First-principles data

| Compound | Space group | Functional | Bulk modulus [GPa] |
|---|---|---|---|
| calcium bismuth iodide Ca2BiI | R-3m | PBEsol | 26 |
| MgCdZn2Te4 | R3m | MACE-MPA-0 (machine-learned potential) | 39 |
| Sc-Rh-Cu-Mg compound ScRhCuMg | F-43m | PBEsol | 112 |
| Nb2W2CN | I-4m2 | PBEsol | 302 |
| Li2BiSbSe4 | P2/m | SevenNet-0 (machine-learned potential) | 39 |
| Zr6In2N | Fm-3m | PBEsol | 123 |
| copper indium aluminum telluride CuIn4AlTe8 | P-42m | PET-OMAD-S (machine-learned potential) | 27 |
| Y-Ti-Pt compound YTiPt | P4/nmm | HSE06 | 113 |